GdN in Fm-3m, (001) surface, 10.0 Å film; DFT (PBE); E_surf: 0.9 J/m²